NaTmS2 (space group R-3m), holes in the valence band by DFT-HSE06 => thermoelectric power at 900 K and a carrier density of 1e+18 cm⁻³ 748 uV/K, thermoelectric power at 900 K and a carrier density of 1e+19 cm⁻³ 550 uV/K, thermoelectric power at 900 K and a carrier density of 1e+20 cm⁻³ 354 uV/K, thermoelectric power at 900 K and a carrier density of 1e+21 cm⁻³ 174 uV/K